When one impact of a neutral 15 eV Ar atom on Cl/Si0.5Ge0.5(100)-(2×1) at a coverage of 1 Cl per dimer atom (θ = 0°, impact point 0.1 Å from the uppermost Si atom, impact parameter 0.64 Å to an Cl at +1.9 Å and 0.10 Å to an Si at 0 Å relative to the top, T_s = 0 K, at the instant of maximum projectile force) is calculated with r2SCAN+rVV10 on r2SCAN geometries (remark: not checked against measurements; one trajectory, not a mean), the PE vs. resting slab + distant projectile is 7.14 eV.
We ran DFT-r2SCAN on an O atom (bonded to 2 In and 1 Zn; 2.64 Å from the defect) at interstitial H (charge -1; as a hydroxyl; nearest metals Ga at 2.3 Å, Zn at 2.6 Å, Ga at 2.6 Å, In at 2.8 Å and In at 2.8 Å) in non-crystalline In–Ga–Zn oxide with [In]:[Ga]:[Zn] = 2:1:3 (remark: such values missed their lab check; a learned potential made the glass; metals trap two of the electrons, and in HSE06 such forms are almost never as stable as charge +1; includes a lasting rearrangement of the glass) and found that its ¹⁷O quadrupolar coupling constant C_Q is 6.22 MHz and its asymmetry parameter η of the electric field gradient tensor is 0.39.